First-principles data

## TiN(111) having a complete layer of O at the next N positions with H on one O in three, as against amorphous SiO2 with 4.1 OH/nm², initial uptake of tricarbonyl(trimethylenemethane)ruthenium with no inhibitor, under 10 Pa of precursor
transition-state theory on r2SCAN+rVV10 (no better than guessing on published processes) results
remark: this method missed its lab check on sticking probabilities; first steps on ideal surfaces, not a film's selectivity; one patch of a glass that a learned potential made; the limits are for a further step that takes 1 s or no time; the reference surface relaxed to a lower form; the slab has a lower form; this approach missed its lab check on selectivity; uptake on oxidised TiN may be too low
lower-bound log₁₀ uptake-rate ratio, oxidised TiN/SiO2, at 250 °C: -5.9
lower-bound log₁₀ uptake-rate ratio, oxidised TiN/SiO2, at 350 °C: -6.2
upper limit of log10 of the uptake rate on oxidised TiN over that on SiO2 at 250 °C: -4.4
upper limit of log10 of the uptake rate on oxidised TiN over that on SiO2 at 350 °C: -1.4